First-principles data

## Ca-Co-Ni compound CaCoNi2 (R-3m)
DFT-r2SCAN results
crystal density: 6.15 g/cc
ΔE vs. competing phases: 68 meV per atom
cohesive energy: 4.05 eV per atom
DOS(E_F): 0.79 per eV per atom

## strontium bismuth niobium oxide (SrBiNbO5) (P4/mmm)
DFT-r2SCAN results
crystal density: 6.07 g/cc
ΔE vs. competing phases: 148 meV per atom
cohesive energy: 5.54 eV per atom

## Ti-Au compound TiAu2 (Immm)
DFT-r2SCAN results
crystal density: 14.48 g/cc
cohesive energy: 4.33 eV per atom
DOS(E_F): 0.335 per eV per atom

## yttrium magnesium ruthenium oxide (Y2MgRuO6) (P2_1/c)
DFT-r2SCAN results
crystal density: 5.83 g/cc
cohesive energy: 6.23 eV per atom

## Cd3TeSe2 (Fdd2)
r2SCAN+rVV10 results
crystal density: 5.69 g/cc
ΔE vs. competing phases: 8 meV per atom
cohesive energy: 2.63 eV per atom

## manganese vanadium nitride (MnV11N6) (Cm)
DFT-r2SCAN results
crystal density: 6.23 g/cc
ΔE vs. competing phases: 39 meV per atom
cohesive energy: 5.65 eV per atom
DOS(E_F): 0.54 per eV per atom

## Th-Fe-Co compound ThFe3Co2 (P6/mmm)
r2SCAN+rVV10 results
crystal density: 9.63 g/cc
ΔE vs. competing phases: 127 meV per atom
cohesive energy: 5.22 eV per atom
DOS(E_F): 0.71 per eV per atom

## gallium molybdenum oxide (Ga2MoO6) (P6_3/mcm)
DFT-r2SCAN results
crystal density: 6.07 g/cc
ΔE vs. competing phases: 229 meV per atom
cohesive energy: 5.00 eV per atom